Simulation summary

- Na3Mn2CrTe6 (space group C2/m, no. 12): r²SCAN+rVV10 electrons per atom (filled shells, Mn 3d) 5.4, band centre from the Fermi level (filled shells, Mn 3d) -3.50 eV, electrons per atom (filled shells, Cr 3d) 4.8, band centre from the Fermi level (filled shells, Cr 3d) -2.27 eV, electrons per atom (filled shells, Te 5s) 1.8, band centre from the Fermi level (filled shells, Te 5s) -11.04 eV
- ScPdZn2 (space group Cmcm): DFT-r2SCAN wavelength (dip in reflectance) 610 nm, reflectance (dip in reflectance) 56 %
- TlAgRhF6 (space group P312): DFT-r2SCAN hole mass (in the ab plane) 5.0 m_e, hole mass (along c) 8.2 m_e
- SrRh2H7 (space group Cmmm, no. 65): DFT-r2SCAN interband ε2 (3 eV) 4.2, interband ε2 (5 eV) 3.2
- Pb3Pa2Se8 (space group C2/m, no. 12): r²SCAN+rVV10 electron density of states mass 7.2 m_e, effective density of conduction states at 300 K 4.8e+20 per cm³, distance to the next conduction band 0.05 eV, hole mass 0.92 m_e, hole density of states mass 1.5 m_e, effective density of valence states at 300 K 4.5e+19 per cm³
- PuNBr (space group P4/nmm): r²SCAN+rVV10 nearest neighbours (Pu–N) 2.25 Å, nearest neighbours (Pu–Br) 3.19 Å
- SrPtAs (space group P63/mmc, no. 194): DFT-r2SCAN states at the Fermi level per eV per atom of its element (Sr 4d) 0.30, states at the Fermi level per eV per atom of its element (Pt 5d) 0.67, states at the Fermi level per eV per atom of its element (As 4s) 0.029, states at the Fermi level per eV per atom of its element (As 4p) 0.78
- Y2Ni2Ag (space group Cmmm): DFT-r2SCAN states at the Fermi level 0.77 per eV per atom
- MnCuZn2 (space group P4/mmm, no. 123): DFT-r2SCAN unscreened plasma energy of free electrons 6.28 eV, least unscreened plasma energy over polarisations 6.14 eV, lowest plasmon 13.41 eV, plasmonic quality −ε1/ε2 at 633 nm 0.78, sunlight absorbed by an opaque piece 30 %, daylight through a 10 nm film 32 %
- C8H16CuN8Ni (space group P-1, no. 2): DFT-HSE06 theoretical least direct gap 4.20 eV
- CaRu6As4 (space group P-6m2, no. 187): DFT-r2SCAN plasma frequency 3.07 eV, rms Fermi velocity 3.53 ×10⁵ m/s, resistivity times mean free path 19.3 ×10⁻¹⁶ Ω m², lowest plasma frequency 2.61 eV, highest plasma frequency 3.83 eV, resistivity times mean free path along best axis 12.2 ×10⁻¹⁶ Ω m²
- Sc6Zn2CN (space group Fm-3m): DFT-r2SCAN mean Bader charge (Sc) 1.51 e, mean Bader charge (Zn) -2.30 e, mean Bader charge (C) -2.39 e, mean Bader charge (N) -2.06 e
- TlMnInCl4 (space group P21/m): r²SCAN+U+rVV10 shifted to the HSE06 gap onset of direct absorption at 1 per μm 3.99 eV, theoretical onset above band gap 0.25 eV, onset of direct absorption at 10 per μm 4.29 eV, direct absorption at 589 nm 0.00 per μm, efficiency of an ideal solar cell 0.5 μm thick by direct absorption 0.0 %
- La2Ni4InAl (space group P-3m1): DFT-r2SCAN resistivity times mean free path along worst axis 18.0 ×10⁻¹⁶ Ω m²
- NbP2NCl12 (space group C2/c, no. 15): DFT-r2SCAN r2SCAN gap without the coupling 2.74 eV
- Pb2NiPdO6 (space group R3, no. 146): r²SCAN+U hole mass (in the ab plane) 2.2 m_e, hole mass (along c) 5.3 m_e